Computed values

| formula | symmetry | method | remark | ΔE_f [eV per atom] |
|---|---|---|---|---|
| CaZnSn | P63/mmc | GGA-PBEsol | - | -0.52 |
| MoW3Se12 | R-3 | r2SCAN meta-GGA | - | -0.23 |
| TaNiSi (tantalum nickel silicide) | F-43m | WC | - | -0.36 |
| In3BP4 | Pmm2 | r2SCAN+D3(BJ) | doubtful: it includes the strain energy of another functional's geometry | -0.19 |
| In3GaP4 | P-43m | PET-MAD-S 1.6 (machine-learned potential) | - | -0.39 |
| Pb2IrBiO6 (lead iridium bismuth oxide) | R-3 | DFT-LDA | doubtful: it includes the strain energy of another functional's geometry | -1.38 |
| YScW10 | C2/m | r2SCAN meta-GGA | - | 0.24 |
| Mg2Cd2TeS3 | Cm | GGA-PBEsol | - | -0.90 |